First-principles data

Crystal & Space group & Theory & Result \\
\hline
tetragonal PbO & - & PBE+D3(BJ) & c$_{44}$ 16.48 GPa \\
Hf2ZrWO8 & P-4m2 & PET-OMat-S (machine-learned potential) & c$_{44}$ 56.22 GPa; max. Γ phonon freq. (computed cell) 648.2 1/cm; mixing energy relative to Hf$_3$WO$_8$ and Zr$_3$WO$_8$ in the P$\bar{4}$m2 structure -0.268 meV/atom; VRH Poisson's ratio 0.279; speed of sound (longitudinal, polycrystalline) 5.759 km s⁻¹; polycrystalline shear wave velocity 3.187 km s⁻¹ \\
WMo$_2$C$_3$ & P$\bar{6}$m2 & PET-OMat-S (machine-learned potential) & c$_{44}$ 223.3 GPa \\
CeSnO$_4$ & I4$_1$/amd & SevenNet-l3i5 (machine-learned potential) & c$_{44}$ 37.19 GPa; max. Γ phonon freq. (computed cell) 715.8 1/cm \\
Al8P6SbAs & R3m & PET-OMAD-S (machine-learned potential) & c$_{44}$ 32.24 GPa; max. Γ phonon freq. (computed cell) 456.8 1/cm \\
Sn$_2$S$_3$Se & R$\bar{3}$m & PET-OMAD-S (machine-learned potential) & c$_{44}$ 23.09 GPa; VRH Poisson's ratio 0.227; speed of sound (longitudinal, polycrystalline) 3.931 km s⁻¹; polycrystalline shear wave velocity 2.337 km s⁻¹; Θ$_D$ (elastic) 268.3 K \\
TiVMnFe & P4mm & SevenNet-l3i5 (machine-learned potential) & c$_{44}$ 24.36 GPa; VRH Poisson's ratio 0.407; speed of sound (longitudinal, polycrystalline) 5.857 km s⁻¹; polycrystalline shear wave velocity 2.320 km s⁻¹; Θ$_D$ (elastic) 336.9 K \\
TaNb$_3$Co$_8$ & R3m & SevenNet-0 (machine-learned potential) & c$_{44}$ 48.66 GPa \\